Computed values

With r²SCAN+rVV10, we obtain for polar o-HfO₂ with 6.25% of the cations replaced by Y and 1.56% of the O sites left vacant as compensation (0 GPa, one Hf₃₀Y₂O₆₃ quasirandom supercell, spatially uniform +P to −P switching, tetragonal pathway) (remark: the tetragonal structure is distorted) a volume per cation site (at the transition state) of 33.51 Å³ and a calculated band gap (at the transition state) of 4.38 eV.

Calculations on dichlorobis(cyclopentadienyl)hafnium adsorbed on a full inhibitor layer of acetic acid (bound by AcOH + OH* → C2H3O2* + H2O; 6.7 per nm²) on amorphous HfO₂ with 6.7×10¹⁴ OH/cm² (supercell area of 1.19 nm²) with optB88-vdW//r²SCAN+rVV10 (remark: not checked against measurements; one patch of a glass that a learned potential made) yield a molecular adsorption energy (negative if bound) of -1.14 eV.